Formula & System & Functional & Remark & Result \\
\hline
α-quartz SiO$_{2}$(0001) slab with geminal silanols at 9.7 per nm² & band of the Si-O stretch of OH bonded to Si (3 modes per cell) at the reacting site before the step O-H* + SiMe3(NMe2) → O-SiMe3* + HNMe2, computational cell 1.4 nm² in area & DFT-PBEsol & not checked against measurements; less sure, as it couples to atoms that were held; rough, from few k-points & infrared intensity per cell, sum of the two in-plane polarizations 980 km/mol \\
adsorbate-free AlN(10$\bar{1}$0) & ordered monolayer of the carboxylic acid C7HF5O2 (R-COOH → RCOO* + H*, R = pentafluorophenyl, H* on a surface anion), surface density 3.24 molecules per nm², 2 in each cell & rev-vdW-DF2 & not checked against measurements & grafting energy per molecule from the vapour onto the ungrafted surface (favourable when negative) -4.94 eV; reaction energy per unit area relative to the uncoated surface and gas-phase molecules (negative = favorable) -16.0 eV/nm² \\
gold (111) surface, bare before adsorption, with 6.9 × 10¹⁴ Cl atoms/cm² adsorbed & reaction HCl(g) → Cl(surface) + 1/2 H2(g), periodic surface cell, 0.87 nm² in area & r²SCAN+rVV10 & this method missed its lab check; a rebuilt layer, which a real surface needn't reach & avg. reaction energy, zero to current coverage -0.24 eV \\
near-interface H_i at the GaN(0001)/Al$_{2}$SiO$_{5}$ interface & in a-Al$_{2}$SiO$_{5}$, 2.3 Å from interface 2 with the N face (000$\bar{1}$) of GaN, relaxed with 2 O bond(s) at charge +1 and 1 Al bond(s) at charge -1 & TASK & one site in one model; the H stays a proton, with its electrons on the stack's own atoms; the same calculation in HSE06 missed its lab check & effective U for charge state 0 -3.22 eV \\